Simulation summary

The reaction Ca(HCOO)2* → Ca vacancy + Ca(HCOO)2(g) at a top Ca atom (originally bonded to 7 F) on CaF2 surface with (111) orientation (1.52 nm² supercell) was studied in rev-vdW-DF2//r2SCAN+rVV10 (remark: not checked against measurements), where its desorption energy of the etch product equals 4.89 eV. Within PBEsol ΔSCF on r2SCAN+rVV10 geometries, a surface O atom (bonded to Ir, and to C of the adsorbate; 0.8 Å above the adsorbate-free surface's top heavy atom) beside intact adsorbed C2H2 on Ir(111)-(2×2)-O (θ = 1/4, fcc sites) (adsorbed at a surface density of 0.98 × 10¹⁴ per cm²) (remark: a bond of the surface opens) is found to have a core-level O 1s binding energy (from the Fermi level, calibrated to one measured line) of 531.17 eV. Within r²SCAN, one H captured at an O vacancy in the amorphous phase of In2O3 (cells of 150 atoms) (remark: a learned potential made the glass; not checked against measurements; leaves out levels buried in the valence band; some of its traps are shallow in r2SCAN, and may ionise in a larger cell) is found to have a standard deviation over sites of the filled Kohn-Sham defect level (charge -1) of 0.19 eV. gaseous HfF4(PMe3) (name: tetrafluoro(trimethylphosphine)hafnium) was studied in G0W0@ωB97X-D3(BJ)//ωB97X-D3(BJ) (remark: not checked against measurements), where its binding energy of occupied level 13 (counted from the highest, with levels of like energy grouped) equals 23.4 eV, its binding energy of occupied level 14 (counted from the highest, with levels of like energy grouped) equals 25.2 eV, its binding energy of occupied level 15 (counted from the highest, with levels of like energy grouped) equals 34.9 eV and its binding energy of occupied level 16 (counted from the highest, with levels of like energy grouped) equals 35.6 eV. A rhodium interstitial defect (Rh_i) in 4H-silicon carbide (4H polytype, charge 0, spin 1/2, about C1 symmetry, nucleus: Si with 4 C at 1.85 to 2.01 Å and 1 Rh at 2.30 Å, 1.93 Å from the atom with the most spin) was studied in HSE (remark: the isotropic part lacks core polarization), where its isotropic ²⁹Si hyperfine coupling a equals 15.8 MHz and its axial ²⁹Si hyperfine coupling b (A∥ = a + 2b) equals 0.46 MHz. Within r2SCAN ΔSCF, a Zn atom (neighbours O at 1.94, 2.01 and 2.03 Å; H at 1.55 Å; nearest metal In at 2.91 Å; 1.55 Å from the defect) at interstitial H (charge -1; as H on metal; nearest metals Zn at 1.5 Å, Zn at 1.8 Å, Zn at 1.9 Å, Zn at 2.9 Å and Zn at 3.4 Å) in amorphous In-Ga-Zn oxide (In:Ga:Zn = 2:1:3) (remark: not checked against measurements; a learned potential made the glass; usually not the lowest form at this charge; includes a lasting rearrangement of the glass; without the cell's charged background, about 0.2 eV higher per unit of positive charge) is found to have a core-level Zn 2p binding-energy shift (relative to its element's mean in the defect-free film) of 0.01 eV. A Ga atom (bonded to 4 O; 3.00 Å from the defect) at an O vacancy holding two H (charge 0; as two H on metals; the missing O was bonded to 2 Ga and 1 Zn; nearest metals Ga at 1.7 Å, Ga at 1.9 Å, Zn at 2.0 Å, Ga at 3.0 Å and Ga at 3.2 Å) in amorphous Ga-Zn oxide (Ga:Zn = 5:1) was studied in LAK on r2SCAN geometries (remark: such values missed their lab check; a learned potential made the glass), where its quadrupole coupling C_Q of ⁷¹Ga equals 14.0 MHz. cyclo[C(CHCH)CCCHCH]* → CHCHCCHCHCC* on Al-terminated NiAl(100) was studied in harmonic transition-state theory on r2SCAN+rVV10//rev-vdW-DF2 (remark: the same calculation in rev-vdW-DF2 missed its lab check on barriers), where its log10 of the forward rate constant in s⁻¹ (200 °C) equals -5.9, its log10 of the forward rate constant in s⁻¹ (300 °C) equals -2.5, its log10 of the forward rate constant in s⁻¹ (400 °C) equals -0.2 and its log10 of the backward rate constant in s⁻¹ (300 °C) equals -1.2. Within HSE, the tungsten–magnesium complex (W_Hf–Mg_Hf) in ordered Hf0.5Zr0.5O2 (space group Pc) (polar orthorhombic phase, Hf and Zr in alternate (001) planes, charge +1, spin 1/2, about C1 symmetry, nucleus: O with 2 Zr at 2.06 to 2.18 Å, 1 Hf at 2.07 Å and 1 Mg at 2.38 Å, 2.81 Å from the atom with the most spin) is found to have an isotropic ¹⁷O hyperfine coupling a of -5.80 MHz, an axial ¹⁷O hyperfine coupling b (A∥ = a + 2b) of -4.09 MHz, a quadrupole coupling eQVzz/h of ¹⁷O of -1.21 MHz, a field-gradient asymmetry η of 0.55, a net spin on the atom (in its Voronoi cell) of 0.021 electrons and a net s spin on the atom (in its PAW sphere) of 0.001 electrons. An In atom (bonded to 5 O; 3.50 Å from the defect) at an O vacancy holding one H (charge -1; as H on metal; the missing O was bonded to 4 In; nearest metals In at 1.9 Å, In at 1.9 Å, In at 2.2 Å, In at 2.7 Å and In at 3.9 Å) in amorphous multicomponent oxide with In, Ga and Zn cations in a mole ratio of 4:1:1 was studied in HSE06 on r2SCAN geometries (remark: such values missed their lab check, which had only other elements; a learned potential made the glass; it may ionize in a larger cell; metals trap two of the electrons, and in HSE06 such forms are almost never as stable as charge +1), where its quadrupole coupling C_Q of ¹¹⁵In equals 269 MHz. Within DD-PBE0 on HSE06 geometries, the hydrogen–sodium complex (H_i–Na_Mg) in rock-salt magnesia (charge -1, spin 1/2, about C3v symmetry, nucleus: Na with 1 H at 1.84 Å and 6 O at 2.18 to 2.30 Å, part of the defect, 1.84 Å from the atom with the most spin) (remark: this charge is never the stable one) is found to have a quadrupole coupling eQVzz/h of ²³Na of -0.74 MHz and a net spin on the atom (in its Voronoi cell) of 0.001 electrons. Within RPBE on r2SCAN geometries, V on Ni's site in amorphous Ni50Ta50 (mean over sites) (remark: the same calculation in r2SCAN missed its lab check; a learned potential made the glass; only 1 site gave a value; sites were chosen for an easy hop of the host's atom) is found to have an activation energy of the vacancy hop relative to Ni's own (barrier difference less binding) of 0.04 eV.